DFT results

| Formula | Symmetry | Functional | Largest long-lived d-shell local moment in the paramagnetic state [μ_B] | Largest equal-time local magnetic moment of any d shell [μ_B] | Ratio of the quasiparticle effective mass to the band mass |
|---|---|---|---|---|---|
| Cu2AuTi | Fm-3m | PBEsol+DMFT | 0.226 | 1.701 | 1.187 |